{"formula": "4H-carborundum", "case": "phosphorus-on-carbon substitution next to a phosphorus-on-silicon substitution, 4H polytype, charge 0, Cs symmetry, atom: the defect's P, with 3 C, 1 P and 3 Si as neighbours", "xc": "DFT (r2SCAN)", "on-site IFC along the stiffest principal axis (rest of the lattice fixed) [eV/Å²]": 31.0, "self-force constant along the middle principal axis with the rest of the lattice frozen [eV/Å²]": 30.8, "self-force constant along the softest principal axis with the rest of the lattice frozen [eV/Å²]": 12.9}
{"formula": "cadmium(II) telluride (CdTe)", "case": "phosphorus-on-tellurium substitution, charge -1, Td symmetry, atom: the defect's P, with 4 Cd as neighbours", "xc": "DFT (r2SCAN)", "on-site IFC along the stiffest principal axis (rest of the lattice fixed) [eV/Å²]": 9.40, "self-force constant along the middle principal axis with the rest of the lattice frozen [eV/Å²]": 9.35, "self-force constant along the softest principal axis with the rest of the lattice frozen [eV/Å²]": 9.32}